MS0 run on hafnium niobium silicide HfNb2Si2 in P4/mbm, #127 (remark: doubtful: it includes the strain energy of another functional's geometry) finished: formation enthalpy = -0.65 eV atom⁻¹
r2SCAN meta-GGA run on InGa2AlP4 in P-42m finished: formation enthalpy = -0.52 eV atom⁻¹
mBEEF run on Bi2In2STe5 in P2/m, #10 (remark: doubtful: it includes the strain energy of another functional's geometry) finished: formation enthalpy = -0.22 eV atom⁻¹
DFT (PBEsol) run on Ti7Ni6 intermetallic in R-3m, #166 finished: formation enthalpy = -0.39 eV atom⁻¹
r2SCAN meta-GGA run on MgHg4STe4 in Imm2 finished: formation enthalpy = -0.40 eV atom⁻¹
HSE06+D3(BJ) run on tantalum molybdenum sulfide Ta2Mo3S10 in Cm, #8 (remark: doubtful: it includes the strain energy of another functional's geometry) finished: formation enthalpy = -1.14 eV atom⁻¹
AM05 run on IrGa4Al intermetallic in I4/mcm, #140 (remark: doubtful: it includes the strain energy of another functional's geometry) finished: formation enthalpy = -0.33 eV atom⁻¹
r2SCAN meta-GGA run on CuGePS in R3m, #160 finished: formation enthalpy = -0.30 eV atom⁻¹
MS-PBEl run on hafnium tantalum aluminum carbide HfTa2AlC2 in P6_3/mmc, #194 (remark: doubtful: it includes the strain energy of another functional's geometry) finished: formation enthalpy = -0.69 eV atom⁻¹
r2SCAN meta-GGA run on Sc2Ru3Al intermetallic in Cmmm, #65 finished: formation enthalpy = -0.61 eV atom⁻¹
OFR2 run on magnesium rhodium selenide MgRh4Se8 in F-43m, #216 (remark: doubtful: it includes the strain energy of another functional's geometry) finished: formation enthalpy = -0.52 eV atom⁻¹
vdW-DF3-opt1 run on BaRh2GeP in I4mm, #107 (remark: doubtful: it includes the strain energy of another functional's geometry) finished: formation enthalpy = -0.91 eV atom⁻¹
DFT (PBEsol) run on Cs4IrS4 in C2/m (remark: not the ground state) finished: formation enthalpy = -0.77 eV atom⁻¹
DFT (PBEsol) run on Co2Ni3Cu2Al7 in Amm2 finished: formation enthalpy = -0.54 eV atom⁻¹
r2SCAN meta-GGA run on FeCo2Ni4 intermetallic in R3m, #160 finished: formation enthalpy = 0.00 eV atom⁻¹
r2SCAN meta-GGA run on Ga2Al5P5As2 in Cm, #8 finished: formation enthalpy = -0.65 eV atom⁻¹